Simulation summary

HfNi4Sb4Zr2 (I-42m); r2SCAN; pressure coefficient of the band gap dE_g/dP 2.1 meV/GPa; calculated band-gap deformation potential dE_g/d ln V -0.25 eV; calculated change in the smallest direct energy gap per unit volumetric strain -0.09 eV; bulk modulus of elasticity 119 GPa
GeHfPd2 (Cmcm); HSE06; calculated band gap 0.00 eV
Np3S5 (Pnma); r2SCAN; electron effective mass m* 8.40 m_e
FeP4Ru (P2/m); r2SCAN shifted to the HSE06 gap; refractive index extrapolated to infinite wavelength 3.89; electronic part of the relative permittivity (εel) 15.2; refractive index at 589 nm 4.33; static electronic birefringence 0.295; double refraction for 589 nm light 0.602; direct absorption edge (α = 1 μm⁻¹) 1.78 eV
GePSe (Pnna); r2SCAN+rVV10; effective hole mass for density of states calculations 1.4 m_e; effective valence band density of states (300 K) 4e+19 cm⁻³; ΔE(VB1–VB2) 0.00 eV
K4SnTe2Se2 (Pnma); HSE06; calculated lowest direct bandgap 2.42 eV; calculated band gap with SOC 2.29 eV; calculated smallest direct gap including spin–orbit coupling (SOC) 2.29 eV
Tl2BiInBr6 (R3); r2SCAN+rVV10; bulk/shear modulus ratio 3.77; longitudinal sound velocity 1.63 km s⁻¹; vt 0.72 km s⁻¹; mean acoustic wave velocity 0.81 km s⁻¹; Debye temp. 74 K; minimum lattice thermal conductivity κ_min 0.16 W/m·K
Ta2Nb3Mo3 (Immm); r2SCAN; CIE L* 81; a* (CIELAB colour) 2; CIELAB b* 1; colour coordinate C* (CIELAB) 2
BiCl8CsZn2 (R-3); r2SCAN+rVV10; in-plane (ab) hole effective mass 7.9 m_e
Pd2CuSi4 (R-3m); r2SCAN; magnitude of the Cu quadrupole coupling constant 17.2 MHz; position of the highest-frequency peak in the copper NQR spectrum 8.59 MHz
Ba2Pd4ZnSn3 (P-4m2); r2SCAN; Vzz(Ba) 2.66 ×10²¹ V/m²; electric field gradient asymmetry η at the barium nucleus 0.82; magnitude of the Ba quadrupole coupling constant 15.2 MHz; position of the highest-frequency peak in the barium NQR spectrum 8.40 MHz; Vzz(Zn) 4.47 ×10²¹ V/m²; electric field gradient asymmetry η at the zinc nucleus 0.00
Ca2Pd3Pt (R-3m); r2SCAN; ρ × λ (worst axis) 17.0 ×10⁻¹⁶ Ω m²